Simulation summary

Within DD-RSH-CAM, Si-site Li (LiSi) in Ge1 Si3 in P-4m2, #115 (ordered alloy, 2g site coordinated by 2 Si and 2 Ge, mean distance 2.38 Å) is found to have a distance from the Li atom to its nearest neighbour, Si (charge 0) of 2.35 Å, a displacement of the Li atom from the lattice site (charge 0) of 0.47 Å, a distance from the Li atom to its nearest neighbour, Si (charge -1) of 2.33 Å, a displacement of the Li atom from the lattice site (charge -1) of 0.31 Å, a distance from the Li atom to its nearest neighbour, Si (charge -2) of 2.35 Å and a displacement of the Li atom from the lattice site (charge -2) of 0.07 Å. A substitutional Li dopant (LiSi) in Si was studied in DD-RSH-CAM, where its distance from the Li atom to its nearest neighbour, Si (charge -2) equals 2.33 Å and its displacement of the Li atom from the lattice site (charge -2) equals 0.34 Å.